DFT results

Compound & Symmetry & Theory & Total-energy difference E − E_P2/c [meV per atom] \\
\hline
SnGe & P6_3mc & PBE & -115.6 \\